compound & space group & case & theory & remark & energy of formation [eV] \\
\hline
Si3Sn & P1 & neutral Va_Sn defect (site 1 of 2), 32-atom cell, Sn-rich & SevenNet-0 (machine-learned potential) & - & 1.97 \\
Hf2S2Se4Ti & P-3m1 & neutral Va_Ti defect, 36-atom cell, from the pure elements & r2SCAN+D3(BJ) & - & 8.02 \\
AgMnO2 & C2/m & neutral Va_Mn defect, 36-atom cell, from the pure elements & GGA-PBEsol & not the ground state & 1.47 \\
Ag4Al3 & R3m & neutral Ag_i defect, 28-atom cell, Al-rich & r2SCAN-L & doubtful: it includes the strain energy of another functional's geometry & 3.71 \\
Al3As2GaP2 & P-4m2 & neutral Al_Ga defect, 32-atom cell, from the pure elements & HSE & doubtful: it includes the strain energy of another functional's geometry & -0.45 \\
Al2BaGa2Sr & P4mm & neutral Va_Ga defect (site 2 of 2), 24-atom cell, from the pure elements & GGA-PBEsol & - & 1.86 \\
LaBiRu2O6 & R3 & neutral O vacancy (5-fold site), 30-atom cell, from the pure elements & SevenNet-l3i5 (machine-learned potential) & - & 3.52 \\
Al2As5Ga4Sb & P1 & neutral Al_Ga defect (site 2 of 4), 24-atom cell, from the pure elements & r²SCAN & - & -0.35 \\